DFT results

Crystal; Symmetry; System; Theory; Remark; Result
Zn2Sn2AsP3; C2; -; r2SCAN; signs depend on the cell's orientation; "electronic part of the linear electro-optic coefficient r12 -2.75 pm/V; electronic part of the linear electro-optic coefficient r61 -2.80 pm/V; electronic part of the linear electro-optic coefficient r32 2.52 pm/V; electronic part of the linear electro-optic coefficient r43 2.48 pm/V; electronic part of the linear electro-optic coefficient r41 2.11 pm/V; electronic part of the linear electro-optic coefficient r52 2.10 pm/V"
double perovskite Sr2EuRuO6; -; -; r2SCAN; -; "avg. on-site spring constant k of Sr 97 N/m; avg. on-site spring constant k of Eu 242 N/m; avg. on-site spring constant k of Ru 529 N/m; avg. on-site spring constant k of O 158 N/m"
Sr2CuZn2P3; P63/mmc; negative charge carriers (e⁻); HSE06 with spin–orbit coupling; -; "Seebeck coefficient at 300 K and a carrier concentration of 1e+18 cm⁻³ -520 μV K⁻¹; Seebeck coefficient at 300 K and a carrier concentration of 1e+19 cm⁻³ -325 μV K⁻¹; Seebeck coefficient at 300 K and a carrier concentration of 1e+20 cm⁻³ -157 μV K⁻¹; Seebeck coefficient at 300 K and a carrier concentration of 1e+21 cm⁻³ -58 μV K⁻¹"
chalcopyrite cadmium tin phosphide; -; -; r2SCAN; signs depend on the cell's orientation; nonlinear optical coefficient d14 129 pm/V
Mn2V3O8; C2/m; at 300 K; r2SCAN+U; -; "phonon frequency below which 50% of the heat is carried 67 cm^-1; phonon frequency below which 90% of the heat is carried 206 cm^-1"
ZrVSi2O7; C2; at 300 K; r2SCAN+U; -; "a-axis lattice thermal conductivity of a single 100 nm grain 5.1 W/mK; single-grain lattice thermal conductivity κl (b axis, 100 nm grain) 4.2 W/mK; c-axis lattice thermal conductivity of a single 100 nm grain 4.9 W/mK"
InOF (indium oxyfluoride); Fddd; negative charge carriers (e⁻); HSE06 with spin–orbit coupling; -; "maximum PF/τ at 300 K 2.2 ×10¹⁰ W/(m K² s); maximum PF/τ at 600 K 6.1 ×10¹⁰ W/(m K² s); maximum PF/τ at 900 K 11 ×10¹⁰ W/(m K² s)"
La6UO12; R-3; negative charge carriers (e⁻); r2SCAN with spin–orbit coupling; The electrons are so heavy that they may hop rather than move in bands, which the calculation assumes; "maximum PF/τ at 300 K 0.27 ×10¹⁰ W/(m K² s); maximum PF/τ at 600 K 0.14 ×10¹⁰ W/(m K² s); maximum PF/τ at 900 K 0.094 ×10¹⁰ W/(m K² s)"
orthorhombic perovskite calcium zirconium sulfide; -; negative charge carriers (e⁻); r2SCAN with spin–orbit coupling; -; "Seebeck coefficient at 600 K and a carrier concentration of 1e+18 cm⁻³ -684 μV K⁻¹; Seebeck coefficient at 600 K and a carrier concentration of 1e+19 cm⁻³ -486 μV K⁻¹; Seebeck coefficient at 600 K and a carrier concentration of 1e+20 cm⁻³ -291 μV K⁻¹; Seebeck coefficient at 600 K and a carrier concentration of 1e+21 cm⁻³ -107 μV K⁻¹"
IrSiS; P21/c; -; HSE06 with spin–orbit coupling; -; "S (undoped, highest-σ direction, 900 K) 216 μV K⁻¹; intrinsic thermopower along the second most conductive direction at 900 K 411 μV K⁻¹; intrinsic Seebeck coefficient along the least conductive principal axis at 900 K 438 μV K⁻¹"
Cu2ZrS3; C2/m; negative charge carriers (e⁻); r2SCAN with spin–orbit coupling; The undoped crystal's own electrons and holes change the coefficient by 10 μV/K or more up to 10¹⁸ per cm³ at 600 K and up to 10¹⁹ at 900 K, and the second set's often at heavier doping and lower temperature too. Those values hang on the gap, and on giving electrons and holes the same relaxation time. r2SCAN usually makes a gap too narrow. HSE06 gives these bands a gap of 1.39 eV; "maximum PF/τ at 300 K 6.0 ×10¹⁰ W/(m K² s); maximum PF/τ at 600 K 16 ×10¹⁰ W/(m K² s); maximum PF/τ at 900 K 23 ×10¹⁰ W/(m K² s)"
ScPd5As; P4/mmm; -; r2SCAN; -; "plasma frequency along the a axis 2.9 eV; ωp (E ∥ c) 3.4 eV"